Computed values

Formula & Symmetry & Case & Functional & Remark & Surface energy σ [J/m2] \\
\hline
Pb6S2SeTe3 & C2/m & (010) surface, 13.2 Å film & DFT-LDA & doubtful: it includes the strain energy of another functional's geometry & 0.4 \\
HfZr$_{2}$CN$_{2}$ & I4/mmm & (110) surface plane, d$_{slab}$ = 4.6 Å & r2SCAN+D3(BJ) & - & 2.1 \\